Computed values

Compound & Case & Functional & Remark & Total electron-impact ionization cross section at 50 eV [Å²] & Total electron-impact ionization cross section at 70 eV [Å²] & Total electron-impact ionization cross section at 100 eV [Å²] & Total electron-impact ionization cross section at 200 eV [Å²] & Total electron-impact ionization cross section at 500 eV [Å²] & Total electron-impact ionization cross section at 1000 eV [Å²] \\
\hline
gaseous α-terpinene & name: 1-isopropyl-4-methyl-1,3-cyclohexadiene & binary-encounter-Bethe (BEB) theory on G0W0 levels//ωB97X-D3(BJ) & not checked against measurements & 25.9 & 27.2 & 26.3 & 20.6 & 11.9 & 7.20 \\
gaseous Mn(CO)2 & name: dicarbonylmanganese & binary-encounter-Bethe (BEB) theory on G0W0 levels//ωB97X-D3(BJ) & not checked against measurements & 10.2 & 11.2 & 11.4 & 9.85 & 6.29 & 3.95 \\